Simulation summary

* GaVS2Se2 in Pm, No. 6, sheared by +1.2% between the [001] and [010] axes: DFT (LDA) net moment 0.0 μB per atom
* L12 FeCu3 in Pm-3m: DFT-r2SCAN (remark: not the ground state) energy of formation 0.2 eV per atom